Calculated properties

With HISS, we obtain for one N atom replacing one O atom in amorphous In-Ga-Zn oxide (In:Ga:Zn atomic ratio 2:1:1) (O site initially coordinated by four In (2.10, 2.17, 2.19, 2.38 Å), Fermi level at the CBM, chemical potentials from ½N₂ and ½O₂) (remark: a learned potential made the glass; not checked against measurements, and a related check on crystals missed; one site in one model; includes a lasting rearrangement of the glass) a formation energy (charge +1) of 6.28 eV.
With optB88-vdW//rev-vdW-DF2, we obtain for AlH on Pt(111) (remark: the same calculation in rev-vdW-DF2 missed its lab check) a formation energy (against Al(s) and H2(g)) of -2.17 eV.
Calculations on SiH₃ adsorbed on the Ru(0001) surface precovered with 5.9 × 10^14 O atoms/cm² (slab area 1.02 × 10⁻¹⁴ cm² per cell) with optB88-vdW//rev-vdW-DF2 (remark: the same calculation in rev-vdW-DF2 missed its lab check on clean surfaces) yield a formation energy (against SiH4(g) and H2(g)) of -1.78 eV and a change in adsorption energy from the clean surface (positive if weaker) of 0.59 eV.
Calculations on SiHI₂/Si-terminated CoSi₂(111) with an I precoverage of 6.3 nm⁻² (slab area 1.12 × 10⁻¹⁴ cm² per cell) with RPBE//rev-vdW-DF2 (remark: the same calculation in rev-vdW-DF2 missed its lab check on clean surfaces) yield a formation energy (against HI(g), SiH4(g) and H2(g)) of -0.08 eV.
Calculations on Si(CH₃)(OH) on Mo(110) with optB88-vdW//rev-vdW-DF2 (remark: the same calculation in rev-vdW-DF2 missed its lab check) yield a formation energy (against CH4(g), SiH4(g), H2O(g) and H2(g)) of -2.01 eV.
Calculations on interstitial H near the interface of amorphous SiO2 on amorphous InGaZnO4 (0.6 Å into the amorphous InGaZnO4 from interface 2, bonded to 1 O at charge +1, bonded to 1 O at charge -1, Fermi level at the VBM of amorphous InGaZnO4, against H2 molecules) with HSE06 hybrid DFT (remark: one site in one model; its depth differs with its charge; not checked against measurements) yield a formation energy (charge +1) of -3.03 eV.
Calculations on N occupying the oxygen site in a-InGaZnO₄ (EF at the CB minimum, chemical potentials set to half the N₂ and O₂ energies, oxygen site previously 1.81 Å from Ga, 2.00 Å from Zn and 2.10 Å from In) with HISS (remark: a learned potential made the glass; not checked against measurements, and a related check on crystals missed; one site in one model) yield a formation energy (charge +1) of 5.93 eV and a formation energy (charge -1) of 3.95 eV.
With rev-vdW-DF2, we obtain for CH₂CHCO on Rh(111) (remark: this method missed its lab check) a formation energy (against CH4(g), H2O(g) and H2(g)) of 2.73 eV.